Simulation summary

Compound & Space group & System & Theory & Remark & Result \\
\hline
surface decomposition of SiCl2CH3* to SiClCH3* + Cl* on the Si termination of Mo5Si3(110) & - & - & rev-vdW-DF2 & - & silicon-chlorine distance in the activated complex (bond being broken) 2.28 Å; transition-state imaginary-mode wavenumber with immobile slab atoms, sign dropped 8 1/cm; net Bader charge on the adsorbate in the activated complex -0.35 e; ZPE correction to the forward barrier -0.02 eV \\
HCOOH* → HCO* + OH* on iridium(111) with a preadsorbed acac layer of 1.9 acac per nm² & - & 1.61 nm² cell, acac: acetylacetonate & harmonic transition-state theory on rev-vdW-DF2 & this method missed its lab check on clean surfaces' barriers; any barrier to entering the layer is left out & log10 of the reactive sticking probability at 300 °C, assuming no blocking by the layer -1.1 \\
4H-SiC & P63mc, No. 186 & carbon–germanium defect pair (C_{Si}–Ge_{Si}), 4H polytype, charge 0, on the Si site with 4 C at 1.89 to 1.90 Å and the Si site with 4 C at 1.88 to 1.89 Å, atom: C with 4 C at 1.65 to 1.68 Å, part of the defect & DFT-r2SCAN & - & net Bader charge on C in the ground state 0.10 e \\
rutile TiO2 with 2 Ti replaced by Sc and 1 oxygen vacancy in a supercell of 8 formula units & - & lowest-energy configuration found, (101) film coherently strained to SnO2, space group P1, ideal rutile axes & DFT (LDA) & not checked against measurements; the film keeps a shear from its dopants' order; undoped rutile TiO2 comes out much too soft; includes local shifts around the defects & point-charge polarization with formal ionic charges 7.4 μC/cm2 \\